* Cs₂KCo₃Se₆ (C2/m, No. 12): GGA-PBEsol E_form -0.56 eV/atom
* ordered AlP₀.₅As₀.₅ (R3m, No. 160), biaxially strained by +1.5% in the (0001) plane: r²SCAN volume 22.1 Å^3/atom